Calculated properties

compound	case	functional	remark	result
slab model of the orthorhombic Pca21 HfO2 (101) surface (free-standing, 12 cation layers)	spontaneous polarization along c, (1×2) supercell, 1 O²⁻/73 Å² shifted from the − face to the + face	LDA on r2SCAN+rVV10 geometries	not checked against measurements	specific surface energy (mean of both faces) 2.03 J m-2; energy above the bulk monoclinic (P21/c) polymorph 432.6 meV per cation; E_rel of the parent crystal (reference: bulk monoclinic P21/c) 48.6 meV per cation; energy change relative to the bare film per pair of surface charges added (negative = favorable) -3.029 eV; E_vac at the face with positive polarisation charge referenced to E_vac at the face with negative polarisation charge 0.71 eV
slab model of the orthorhombic Pca21 Hf0.5Zr0.5O2 (111) surface (free-standing, 3 cation layers)	polar c axis, alternating Hf/Zr planes, (1×2) surface cell, 1 O²⁻ added to the positive face and as many removed from the negative face per 91 Å²	r2SCAN on r2SCAN+rVV10 geometries	not checked against measurements	specific surface energy (mean of both faces) 1.32 J m-2; energy above the bulk monoclinic (P21/c) polymorph 680.2 meV per cation; E_rel of the parent crystal (reference: bulk monoclinic P21/c) 54.6 meV per cation; energy change relative to the bare film per pair of surface charges added (negative = favorable) -0.324 eV; E_vac at the face with positive polarisation charge referenced to E_vac at the face with negative polarisation charge 0.16 eV
antipolar o-ZrO2 (010) film (Pbca, freestanding, 6 cation layers thick)	hkl in the 10.1 × 5.3 × 5.1 Å cell setting, O → 2 F substitution at a coverage of 2 per 51 Å² on each surface	r2SCAN+rVV10	not checked against measurements	specific surface energy (mean of both faces, relative to the crystal and free HF and H2O at 0 K) 0.07 J m-2; energy with respect to the bulk monoclinic (P21/c) phase and isolated HF and H2O molecules at 0 K 39.1 meV per cation; E_rel of the parent crystal (reference: bulk monoclinic P21/c) 21.0 meV per cation; E(products) − E(reactants) per O replaced by 2 F when the clean slab reacts with HF and liberates H2O -3.047 eV; size of the vacuum-level shift from one face to the other 0.00 eV; ionization energy shift with respect to the bare film (referenced to the bulk band edge, average of both faces) -0.61 eV